Sc₂VTe₅ [C2] was studied in r²SCAN+rVV10, where its formation energy equals -1.1 eV per atom.